DFT results

Na₂CdPb (space group F4̄3m) | PBEsol (remark: doubtful: it includes the strain energy of another functional's geometry) | formation enthalpy: -0.1 eV/atom
TiMo3CN3 (space group P3m1) | PBEsol (remark: doubtful: it includes the strain energy of another functional's geometry) | formation enthalpy: -0.7 eV/atom
Fe2O3 (space group R-3c) | PBE | formation enthalpy: -1.2 eV/atom; vs measured: formation enthalpy -825.5 kJ/mol (298 K)
Ge2Sn4S3Se3 (space group P2/m) | PBEsol | formation enthalpy: -0.4 eV/atom
Mn₄Co₂CuAuAl₈ (space group Fmmm) | PBE (remark: doubtful: it includes the strain energy of another functional's geometry) | formation enthalpy: -0.3 eV/atom
KSnO₃ (space group P4mm) | PBE+D3 | formation enthalpy: -1.1 eV/atom
NiV2O6 (space group C2/m) | LDA (remark: doubtful: it includes the strain energy of another functional's geometry) | formation enthalpy: -2.2 eV/atom
Cs3VCr2F12 (space group Amm2) | PBE (remark: doubtful: it includes the strain energy of another functional's geometry) | formation enthalpy: -3.1 eV/atom
Y₃TlZnAsP₃ (space group R3m) | PET-OMat-S (machine-learned potential) | formation enthalpy: -0.8 eV/atom
MgGeTi₂O₆ (space group R3) | LDA | formation enthalpy: -2.8 eV/atom
SrHfCd₄Sb₄ (space group P2/m) | PBEsol | formation enthalpy: -0.2 eV/atom
HfO₂ (space group P4₂/nmc) | revPBE (remark: doubtful: it includes the strain energy of another functional's geometry) | formation enthalpy: -3.2 eV/atom; vs measured: HfO2 (phase not stated): formation enthalpy -1113.5 kJ/mol (298 K)